Calculated properties

Calculations on trigonal CsTaTeO6 in P312 with GGA-PBEsol yield a frequency of the lowest Γ-point optical mode (negative values denote imaginary frequencies) of 51.61 1/cm, an average high-frequency dielectric constant of 3.429, a n∞ (orientational average) of 1.852 and an optical birefringence (extraordinary minus ordinary) of -0.342.
With LAK, we obtain for cubic La3ScO in Pm-3m an average DOS within approximately ±0.4 eV of the Fermi level of 0.914 states/eV per atom.